Calculated properties

Compound; Symmetry; Theory; Remark; Energy relative to the composition-weighted average of SrTiO₃ and BaTiO₃ in their I4/mcm forms [meV atom⁻¹]
BST50; Fm3̄m, No. 225; PBE; doubtful: it includes the strain energy of another functional's geometry; 6.229